- AlCl3(AsH3) → AlCl3 + AsH3 (gas phase): PBE0-D3(BJ)//ωB97X-D3(BJ) (remark: not checked against measurements) bond dissociation energy at 0 K 0.71 eV
- the gas-phase dissociation CoF(CO) → Co(CO) + F: ωB97M-V//ωB97X-D3(BJ) (remark: not checked against measurements; spin-contaminated) bond dissociation energy at 0 K 5.53 eV